Simulation summary

| formula | space group | system | method | remark | result |
|---|---|---|---|---|---|
| Ta2Si3C4Ge | I-4m2 | - | PBEsol | without LO-TO splitting | highest-frequency Γ mode without LO–TO splitting 759 cm⁻¹ |
| Ga3NO3 | R-3m | - | PET-OMAD-S (machine-learned potential) | - | mean atomic volume 10.3 A^3/atom |
| MgCd2HgSe4 | Amm2 | - | r²SCAN+D3(BJ) | - | E_form -0.79 eV atom⁻¹ |
| Zr2V3Ir | R-3m | - | vdW-DF-cx | - | N(E) within ~0.2 eV of E_F 0.684 states/eV per atom |
| SbInTe3 | P21/m | - | LDA | - | mean atomic volume 31.2 A^3/atom |
| rocksalt CdO | - | -2.4% [001] uniaxial strain | r2SCAN | - | minimum optical phonon frequency ω_min at the Γ point (imaginary modes negative) 237.2 cm⁻¹ |
| MnFe2Al3 | Cmmm | - | PBEsol | - | N(E) within ~0.4 eV of E_F 0.777 states/eV per atom; maximum local spin moment 2.353 μ_B |
| D022 VPt3 | I4/mmm | +3% biaxial strain in the (100) plane, other dimensions held | r2SCAN | - | ⟨d_NN⟩ 2.771 Å; shortest Pt–neighbor distance in the first coordination shell 2.771 Å; longest Pt–neighbour distance in the first coordination sphere 2.857 Å |
| Hf2TiS3Se3 | P3m1 | - | PBEsol+DMFT | - | largest long-lived d-shell local moment in the paramagnetic state 0.000 μ_B; highest instantaneous on-site magnetic moment of the d electrons 1.436 μ_B |
| ZnPt2Si2 | C2/m | using the MgPt2Si2 cell parameters | r2SCAN | - | ⟨d_NN⟩ 2.501 Å; average distance from the Zn site to its 18 nearest neighbors 3.223 Å |
| Ta3Ga | Pm-3n | - | mBEEF | - | E_form -0.13 eV atom⁻¹ |
| Y2PdRh | P4/mmm | - | PBEsol | - | mean atomic volume 20.1 A^3/atom |
| Ba2RuAlO6 | Fm-3m | strained +1.5% in shear between [110] and [001] | HSE06 | not the ground state | minimum optical phonon frequency ω_min at the Γ point (imaginary modes negative) 138.2 cm⁻¹ |
| Ru3Si2 | P-3m1 | - | r2SCAN | - | E_form -0.35 eV atom⁻¹ |
| L12 TiPd3 | - | (111)-plane biaxial strain: +1.5% | HISS | doubtful: the average over energy may be far from the value at the Fermi level itself, and can even change the other way | N(E) within ~0.2 eV of E_F 0.306 states/eV per atom |
| Ga4Se3S5 | P1 | (001)-plane biaxial strain: -1.2% | PBEsol | - | minimum optical phonon frequency ω_min at the Γ point (imaginary modes negative) 51.14 cm⁻¹ |
| Zr2MoAu | P4/mmm | +0.75% shear strain between [100] and [001] | r2SCAN | - | minimum optical phonon frequency ω_min at the Γ point (imaginary modes negative) 101.5 cm⁻¹ |
| MgRuAs | P4/nmm | - | rMS-RPBEl | - | mean atomic volume 17.2 A^3/atom |
| Ag3HfF7 | Cm | - | r²SCAN+D3(BJ)+SOC | - | theoretical band gap 1.94 eV |
| CaMg5Sb4 | P-3m1 | - | r2SCAN | - | minimum optical phonon frequency ω_min at the Γ point (imaginary modes negative) 44.41 cm⁻¹; mean phonon thermal conductivity κ_ph at a temperature of 300 K 1.536 W/(m·K); lattice contribution to the thermal conductivity normal to the c axis at 300 K 1.514 W/(m·K); phonon thermal conductivity along the c-axis at 300 K 1.579 W/(m·K); κ_l,avg (300 K, no isotope scattering) 1.553 W/(m·K) |
| CsRbV2N4 | F-43m | - | PET-OMAD-S (machine-learned potential) | - | VRH shear modulus G 38.16 GPa; E_Hill 102.7 GPa; highest zone-center phonon frequency of the computed cell 1057 cm⁻¹; Poisson's ratio (Voigt–Reuss–Hill average) 0.346; v_L (polycrystal) 6.029 km/s; aggregate shear-wave velocity V_S 2.929 km/s |
| HfZrIn | P4/nmm | under biaxial strain of -3.6% in the (110) plane, other dimensions fixed | PBEsol | - | N(E) within ~0.2 eV of E_F 0.866 states/eV per atom; energy difference ΔE with respect to the unstrained lattice 53.39 meV/atom; direction-averaged in-plane stress σ_ip (positive for tension) -11.73 GPa |
| Zr3Pt | Pm-3n | - | LDA | doubtful: the average over energy may be far from the value at the Fermi level itself, and can even change the other way | N(E) within ~0.2 eV of E_F 1.109 states/eV per atom |
| Ag2GeSeTe2 | Cmc21 | - | HSE06 | - | theoretical minimum vertical band gap 0.694 eV |